Simulation summary

Formula; System; Functional; Remark; Mixing energy relative to isostructural InSbSe3 and InSbTe3 sheets [meV atom⁻¹]
InSbTeSe2; sheet; DFT-HSE06; doubtful: it includes the strain energy of another functional's geometry; 4.719